Computed values

According to rev-vdW-DF2, adsorbed HCHO on Al-terminated NiAl(100) has a ΔZPE of adsorption of 0.08 eV, a q_ads (Bader) of -1.65 e, an adsorption-induced work function shift Δφ for a surface area of 1.0 nm² per adsorbate of -0.15 eV and a highest harmonic vibrational frequency of the adsorbate of 2966 cm⁻¹.

According to rev-vdW-DF2, Zr(N(CH3)2)3Cp adsorbed on Al-terminated D023-ZrAl3(110) has a ΔZPE of adsorption of 0.09 eV, a q_ads (Bader) of -0.47 e, an adsorption-induced work function shift Δφ for a surface area of 2.45 nm² per adsorbate of -0.92 eV and a highest harmonic vibrational frequency of the adsorbate of 3160 cm⁻¹.

According to rev-vdW-DF2, AlI3* on Al/Cu-terminated η2-CuAl(001), Miller indices in the b < c < a setting has a ΔZPE of adsorption of 0.01 eV, a q_ads (Bader) of -0.42 e, an adsorption-induced work function shift Δφ for a surface area of 1.23 nm² per adsorbate of 0.59 eV and a highest harmonic vibrational frequency of the adsorbate of 353 cm⁻¹.